Calculated properties

At the r2SCAN level, a C dangling bond (backed by three C) near the interface of SiO2 on diamond(111) (0.9 Å into the diamond from interface 1) (remark: one site in one model; the same calculation in HSE06 failed its lab check on Si and SiC) shows a U_eff (q = 0) of 3.06 eV.

According to TASK, a Ga vacancy near the interface of SiO2 on GaN(1-100) (6.3 Å into the GaN from interface 1, at a site bonded to 4 N) (remark: one site in one model; the defect moves or rebonds away from this site; the same calculation in HSE06 missed its lab check) has a U_eff (q = +3) of 1.69 eV.

At the r2SCAN level, a Si vacancy near the interface of pseudomorphic Si0.5Ge0.5 on Si(001) (2.1 Å into the Si0.5Ge0.5 from interface 1, at a site bonded to 1 Ge + 3 Si) (remark: one site in one model; the same calculation in HSE06 missed its lab check) shows a U_eff (q = -1) of 0.30 eV.

According to TASK, interstitial H near the GeO2/Ge(001) interface (7.7 Å into Ge from interface 2, 2 Ge bonds at q = +1, 1 Ge bonds at q = -1) (remark: one site in one model; its depth differs with its charge; the same calculation in HSE06 missed its lab check) has a U_eff (q = 0) of -0.09 eV.

According to TASK, V_C near the interface of SiO2 on polar 4H-SiC surfaces (interface model 3) (3.2 Å from interface 2 toward the 4H-SiC bulk, C face (000-1) of 4H-SiC in contact with SiO2, Si-coordinated site, CN = 4) (remark: one site in one model; a nearby site is lower; a lower state of another sort isn't counted; includes a wider rearrangement of the stack; involves a charge that breaks a bond of the interface's own; the same calculation in HSE06 missed its lab check) has a U_eff (q = +1) of -0.37 eV.

According to TASK, N_Si close to the SiO2–Si(001) interface (2.9 Å deep on the Si side of interface 2, 4 Si bonds at the site) (remark: one site in one model; the same calculation in HSE06 missed its lab check) has a U_eff (q = 0) of 0.82 eV.

According to r2SCAN, a Si vacancy near the interface of Si4O5N2 on Si(001) (0.6 Å into the Si from interface 2, at a site bonded to 2 O + 2 Si) (remark: one site in one model; a nearby site is lower; a lower state of another sort isn't counted; the defect moves or rebonds away from this site; includes a wider rearrangement of the stack; its rebonding leaves an atom further out short of a bond; the same calculation in HSE06 missed its lab check) has a U_eff (q = -1) of -0.11 eV.

According to TASK, an O vacancy near the interface of orthorhombic HfO2(100) on amorphous Al2O3 (2.8 Å into the orthorhombic HfO2 from interface 2, at a site bonded to 4 Hf) (remark: one site in one model; the same calculation in HSE06 missed its lab check) has a U_eff (q = 0) of 1.58 eV and a U_eff (q = -1) of 0.48 eV.